Computed values

GGA-PBEsol predicts that Cr2Ru3Sn in P4/mmm has a net magnetic moment μ of 0.51 μB/atom.

r²SCAN gives Al3Ni in Pmmm (-1.6% isotropic strain within the (001) plane) a d_max from Ni to its first coordination shell of 2.789 Å and a lattice strain perpendicular to the (001) planes of 2.444 %.

GW (G0W0 from PBE) predicts that ordered Cd2Ge0.5Si0.5O4 in P2/m (under biaxial strain of +2.4% in the (010) plane, other dimensions fixed) has a calculated min. direct gap of 1.313 eV.

r²SCAN gives P3W2 in C2/m an average DOS within approximately ±0.2 eV of the Fermi level of 0.301 states/eV per atom.

MACE-MPA-0 (machine-learned potential) predicts that Hg6SSeTe4 in P3m1 has a Voigt–Reuss–Hill shear modulus of 13.25 GPa, a VRH-averaged elastic modulus E of 35.43 GPa, a second-order elastic constant C11 of 56.73 GPa, a second-order elastic constant C12 of 31.55 GPa, a second-order elastic constant C13 of 22.35 GPa and a second-order elastic constant C33 of 60.53 GPa.

vdW-DF predicts that Ir3Sc2Ti2 in R-3m has an average DOS within approximately ±0.2 eV of the Fermi level of 0.469 states/eV per atom.

DFT-LDA predicts that O3PbSi in Pmmn (remark: doubtful) has a hole eff. mass (directional harmonic avg.) of 1.651 m_e.

HSE predicts that PTa in I41md (-1% axial strain in the [001] direction) has a cell volume per atom of 15.5 Å³/atom.